Simulation summary

Compound  Case  Theory  Remark  Mean bond length in cation layer 1 (counted from the surface, mean of both faces) [Å]  Mean bond length in cation layer 2 (counted from the surface, mean of both faces) [Å]  Mean bond length in cation layer 3 (counted from the surface, mean of both faces) [Å]  Mean bond length in cation layer 4 (counted from the surface, mean of both faces) [Å]
isolated slab with 8 metal-atom layers built from bulk non-polar Pbcn ZrO<sub>2</sub> in the (101) orientation  reference cell for hkl: 5.0 × 5.6 × 5.2 Å, adsorbate loading per face: 3 H<sub>2</sub>O per 41 Å²  r2SCAN+rVV10  not checked against measurements; the Pbcn crystal isn't quite a minimum  2.117  2.122  2.105  2.107